DFT results

formula, space group, case, method, formation energy E_f [eV]
monoclinic Sr3Ga3Al2, "P2_1/m, #11", "neutral antisite Ga on the Al sublattice (Ga(Al)), 32-site supercell, all Δμ = 0 relative to the elemental phases", PBEsol, -0.31